Computed values

According to r2SCAN ΔSCF, a Zn atom (neighbours O at 1.91, 2.02 and 2.03 Å; H at 1.67 Å; nearest metal Zn at 2.86 Å; 1.67 Å from the defect) at an O vacancy holding two H (charge 0; as two H on metals; the missing O was bonded to 1 Ga and 2 Zn; nearest metals Zn at 1.8 Å, Zn at 1.9 Å, Ga at 2.4 Å, Zn at 3.3 Å and Ga at 3.3 Å) in a-InGaZnO (In:Ga:Zn = 1:1:4) (remark: not checked against measurements; a learned potential made the glass) has a Zn 2p core-level binding energy shift relative to the Zn average in the defect-free film of 0.48 eV.

According to r2SCAN + spin-orbit coupling, Zr2Ga (space group I4/mcm) (r2SCAN structure) has an average Fermi velocity of 4.15 ×10⁵ m/s.

At the LAK ΔSCF on r2SCAN geometries level, a-InGaZnO (In:Ga:Zn = 5:1:3) (defect-free, melt-quenched sample 1) (remark: such values missed their lab check; a learned potential made the glass) shows a change in the mean O 1s − In 3d binding energy difference relative to crystalline In2O3 of -0.05 eV, a change in the site-averaged binding-energy spacing ΔEB(O 1s − Ga 2p) on going from crystalline β-Ga2O3 to the sample of -0.57 eV and a change in the mean O 1s − Zn 2p binding energy difference relative to crystalline ZnO of -0.52 eV.

At the ωB97M-V//PBE0-D3(BJ) level, the gas-phase reaction MoOBr4 + SiH4 → Mo(O)HBr3 + SiH3Br (remark: not checked against measurements) shows an enthalpy of activation at 298 K (one step, relative to separated reactants) of 82.6 kJ/mol, an apparent Gibbs free energy barrier of the single step at 298 K and 1 bar, relative to infinitely separated reactants of 125 kJ/mol, an apparent Gibbs free energy barrier of the single step at 500 K and 1 bar, relative to infinitely separated reactants of 154 kJ/mol and an apparent Gibbs free energy barrier of the single step at 700 K and 1 bar, relative to infinitely separated reactants of 184 kJ/mol.

According to r2SCAN+rVV10, the reaction Sb (adatom) + Si (top layer) → Sb (top layer) + Si (adatom) (incorporation of an adatom) on clean Si(001)-2×1, strained by +3.0% in its plane (in-plane supercell area of 2.51 nm²) (remark: not checked against measurements; a bare dimer is flat rather than buckled in some state; on this stretched face a flat dimer may be lower) has an incorporation energy (negative if favourable) of -0.28 eV.

At the r2SCAN+rVV10//rev-vdW-DF2 level, the surface reaction Mo(PF2)(PF3)2_ads → Mo(PF3)2_ads + PF2_ads over Mo(110) (remark: this method puts whole depositions too far uphill) shows a ΔrE for separately adsorbed species of -1.28 eV.

At the HSE06 on r2SCAN+rVV10 geometries level, a free-standing (110) slab of tetragonal (P42/nmc) HfO2 with 6 cation layers (symmetry-constrained bare 2×1 slab, indexed to a 3.6 × 3.6 × 5.2 Å cell) (remark: not checked against measurements) shows a parent bulk phase energy with the monoclinic (P21/c) bulk set to zero of 154.7 meV per cation.

At the ωB97X-D3(BJ) level, the gas-phase silylation Nb((CH3)3CN)(N(CH3)2)3 + SiH4 → Nb((CH3)3CN)(N(CH3)2)2(SiH3) + HN(CH3)2 shows a r_Nb–Si (new bond in product 1) of 2.62 Å, a first-product Mayer bond order for the newly created Nb–Si bond of 0.87, a q_Hirshfeld(Nb) in product 1 of 0.67 e, a r_H–N (new bond in product 2) of 1.01 Å and a Mayer bond order of the new H-N bond in the second product of 0.98.

At the PBEsol + Boltzmann transport with a constant mean free path level, CsCl-type MgAg (relaxed using the r2SCAN functional) (remark: not checked against measurements) shows a transverse Lorentz-force magnetoresistance Δρ/ρ (mean over three axes, B × MFP = 100 T nm) of 0.45 %, a transverse Lorentz-force magnetoresistance Δρ/ρ (mean over three axes, B × MFP = 1000 T nm) of 17 %, a longitudinal orbital MR ratio [ρ(B) − ρ(0)]/ρ(0) at Bℓ = 100 T nm, three-axis mean of 0.18 % and a longitudinal orbital MR ratio [ρ(B) − ρ(0)]/ρ(0) at Bℓ = 1000 T nm, three-axis mean of 6.5 %.

At the r²SCAN level, the N-decorated Σ3(112)/[1-10] STGB in fcc-Rh (interstitial impurity, 5.65 impurity atoms per nm²) (remark: the solute changed the boundary's structure) shows a shortest N-Rh contact of 1.99 Å, a QTAIM (Bader) atomic charge of the N solute of -0.83 e and an extra boundary-normal displacement of the grains compared with the clean boundary (positive = expansion) of 0.30 Å.

According to PBE0-D3(BJ)/SMD//B3LYP-D4, the aqueous oxidation of the Ge-Sn bond of GeH3-SnH3 (a cluster model of GeSn) by HO2⁻ (3 further explicit waters, etchant at 1 mol/L, an alternative to the lowest path found, multistep oxidation) (remark: this method missed its lab check) has a maximum Gibbs energy rise from the reactants or any minimum to a later transition state at 25 °C of 101.9 kJ/mol.

At the HSE level, Hf(La) in hexagonal lanthanum oxide (space group P-3m1, trigonal) (remark: this charge state isn't settled) shows a nearest-neighbour distance dNN of Hf (neighbour: O), charge +1 of 2.13 Å, a Hf off-site displacement, q = +1 of 0.23 Å, a nearest-neighbour distance dNN of Hf (neighbour: O), charge -1 of 2.03 Å and a Hf off-site displacement, q = -1 of 0.69 Å.

At the r2SCAN+rVV10 level, a single Mo adatom on two layers of pseudomorphic Cu on Ru(0001) (remark: a lower site may have been missed; functionals disagree on its spin; the added element's arrangement is assumed) shows a minimum adatom–Cu distance at the TS of the lowest-barrier hop of 2.53 Å, a zTS − z_top(clean) for the lowest-barrier hop of 1.94 Å, a net Bader charge at the saddle point of the lowest-energy hopping path of 0.33 e and a magnitude of the Hirshfeld atomic spin population N↑ − N↓ of the adatom at the easiest hop's saddle point of 4.21 μB.

At the r2SCAN+rVV10 level, the reaction O-Mo(NMe2)3* → O-Mo(NMe2)(NMeCH2)* + HNMe2 (hydrogen transfer between ligands; following O-H* + Mo(NMe2)4 → O-Mo(NMe2)3* + HNMe2; the grafted Mo is bonded to one O of the surface) on low-cristobalite SiO2(101) with 4.9 single silanol groups per square nanometre (A = 1.63 nm² per surface cell) (remark: not checked against measurements) shows an energy change of reaction, final state = separated products of 1.36 eV, a ΔEr to the adsorbed product state, prior to desorption of 0.55 eV and a product desorption energy of 0.81 eV.

According to HISS, the Al-for-In substitution in the near-interface region of an a-Al2O3/bixbyite In2O3(001) stack (1.1 Å deep in bixbyite-phase In2O3, relative to interface 1) (remark: one site in one model; the same calculation in HSE06 missed its lab check) has an E(+2/+1) − EV in bixbyite In2O3 of 1.17 eV and an E(+1/0) − EV in bixbyite In2O3 of 1.26 eV.

According to scalar-relativistic r2SCAN, an isolated pair of neutral Ge and Kr atoms (lowest electronic state found) has an energy of the highest occupied orbital at an internuclear distance of 1.2 Å of -3.32 eV, an energy of the highest occupied orbital at an internuclear distance of 1.3 Å of -3.39 eV, an energy of the highest occupied orbital at an internuclear distance of 1.4 Å of -3.46 eV, an energy of the highest occupied orbital at an internuclear distance of 1.5 Å of -3.53 eV, an energy of the highest occupied orbital at an internuclear distance of 1.6 Å of -3.61 eV and an energy of the highest occupied orbital at an internuclear distance of 1.8 Å of -3.76 eV.